Formula & Space group & System & Method & Electron effective mass [m0] \\
\hline
trigonal ZnCd4MgS6 & P3m1 & (10-10) biaxial strain, ε = +1.2% & GLLB-SC & 0.20 \\
orthorhombic ZrGeO4 & Cmmm & - & DFT-PBE & 0.36 \\
BaSrTi2O6 & Fm-3m & -2.4% biaxial strain in the (001) plane & DFT-PBE & 0.56 \\
monoclinic GaAlP2Se8 & C2 & - & DFT-r2SCAN & 0.72 \\